DFT results

When BaSe$_2$ in I4/mmm, tetragonal is calculated with DFT-LDA, the computed band gap is 0.81 eV.
We ran PBE+D3 on MgCdZn$_2$O$_4$ in Pm, monoclinic (+1% uniaxial strain along [001]) and found that its hole mass (harmonic mean over directions) is 0.535 m_e.
When MgGeN$_2$ in P3m1, trigonal (+1% biaxial strain in the (0001) plane) is calculated with DFT-LDA, the volume is 11.9 Å³/atom.
We ran BLYP on Sc$_2$BN$_3$ in P6$_3$mc, hexagonal and found that its volume is 12.4 Å³/atom.